r²SCAN, for the best-conducting or the mean polarisation gives Dy2Ru3Ga9 (Cmcm) (remark: above a zero of ε1 at 1.65 eV that is too damped to count) an energy of the first plasmon for the polarisation of highest conductivity or averaged over polarisations of 16.35 eV. r²SCAN, for the best-conducting or the mean polarisation predicts that InHf3N2 (P63/mmc, no. 194) (wavelength: 633, thickness: 10) (remark: above a zero of ε1 at 0.58 eV that is too damped to count) has an energy of the first plasmon for the polarisation of highest conductivity or averaged over polarisations of 15.10 eV. r²SCAN, for the best-conducting or the mean polarisation gives La2Te (R-3m, no. 166) (remark: above a zero of ε1 at 0.17 eV that is too damped to count) an energy of the first plasmon for the polarisation of highest conductivity or averaged over polarisations of 6.09 eV. r²SCAN, for the best-conducting or the mean polarisation predicts that Ti3P (P42/n, no. 86) (remark: above a zero of ε1 at 1.01 eV that is too damped to count) has an energy of the first plasmon for the polarisation of highest conductivity or averaged over polarisations of 19.08 eV. r²SCAN, for the best-conducting or the mean polarisation gives Zr6MoZn5 (Cmmm, no. 65) (remark: above a zero of ε1 at 0.61 eV that is too damped to count) an energy of the first plasmon for the polarisation of highest conductivity or averaged over polarisations of 15.75 eV. r²SCAN, for the best-conducting or the mean polarisation predicts that Sc3Mg4Al (Im-3m, no. 229) has an energy of the first plasmon for the polarisation of highest conductivity or averaged over polarisations of 12.19 eV. r²SCAN, for the best-conducting or the mean polarisation predicts that Sc5Si3 (P63/mcm, no. 193) (remark: above a zero of ε1 at 0.39 eV that is too damped to count) has an energy of the first plasmon for the polarisation of highest conductivity or averaged over polarisations of 15.39 eV. r²SCAN, for the best-conducting or the mean polarisation gives MnVS3 (R-3, no. 148) (remark: above a zero of ε1 at 0.68 eV that is too damped to count) an energy of the first plasmon for the polarisation of highest conductivity or averaged over polarisations of 20.90 eV. r²SCAN+rVV10, for the best-conducting or the mean polarisation predicts that La4Pt2Bi (I-42d, no. 122) (remark: above a zero of ε1 at 0.67 eV that is too damped to count) has an energy of the first plasmon for the polarisation of highest conductivity or averaged over polarisations of 11.75 eV. r²SCAN, for the best-conducting or the mean polarisation predicts that Y5Ge3 (P63/mcm) (remark: above a zero of ε1 at 0.47 eV that is too damped to count) has an energy of the first plasmon for the polarisation of highest conductivity or averaged over polarisations of 14.53 eV. r²SCAN, for the best-conducting or the mean polarisation predicts that Mn2Pt5Zn (Pbam, no. 55) (remark: above a zero of ε1 at 1.30 eV that is too damped to count) has an energy of the first plasmon for the polarisation of highest conductivity or averaged over polarisations of 21.92 eV. r²SCAN+rVV10, for the best-conducting or the mean polarisation gives CrV2Te4 (Cm, no. 8) (remark: above a zero of ε1 at 0.40 eV that is too damped to count) an energy of the first plasmon for the polarisation of highest conductivity or averaged over polarisations of 17.76 eV. r²SCAN, for the best-conducting or the mean polarisation gives Mg3Pd (P63/mmc, no. 194) an energy of the first plasmon for the polarisation of highest conductivity or averaged over polarisations of 12.32 eV. r²SCAN, for the best-conducting or the mean polarisation predicts that La2InGe2 (P4/mbm, no. 127) (remark: above a zero of ε1 at 0.83 eV that is too damped to count) has an energy of the first plasmon for the polarisation of highest conductivity or averaged over polarisations of 13.67 eV. r²SCAN, for the best-conducting or the mean polarisation gives Ti3TaN2 (Cmcm, no. 63) (remark: above a zero of ε1 at 1.48 eV that is too damped to count) an energy of the first plasmon for the polarisation of highest conductivity or averaged over polarisations of 14.94 eV. r²SCAN, for the best-conducting or the mean polarisation predicts that ScMn6Ge6 (P6/mmm, no. 191) (remark: above a zero of ε1 at 0.36 eV that is too damped to count) has an energy of the first plasmon for the polarisation of highest conductivity or averaged over polarisations of 19.19 eV.